Compound; System; Functional; Remark; Result
hydroxylated wurtzite ZnO(0001), with 5.6 bridging OH per nm²; "reaction O-ZnEt* + O3 → O-Zn(CH2CH2-OOOH)* (oxidant's insertion; following O-H* + ZnEt2 → O-ZnEt* + C2H6; the grafted Zn is bonded to one O and one OH of the surface), 1.08 nm² cell"; r2SCAN+rVV10; the polar slab has an unscreened field; "zero-point correction to the transition-state energy (relative to the separated reactants) -0.12 eV; zero-point correction to the reaction energy (from the separated reactants to the product) 0.14 eV"
a-SiO2 (1.4 free OH nm⁻²); etch step (*O)3Si(OH) + HF(g) + H2O(g) → (*O)2SiF(OH) + *OH + H2O(g) (HF breaking the Si-O back bond, with H2O as the proton's relay), surface Si with pre-reaction bonds to O of 1.62, 1.63, 1.65 and 1.66 Å, of which the 1.66 Å one breaks, lateral cell area 1.45 nm²; r2SCAN+rVV10; "one patch of a glass that a learned potential made; one site of one small amorphous model; the surface is metastable, as it has a lower form"; zero-point correction to the transition-state energy (relative to the separated reactants) 0.18 eV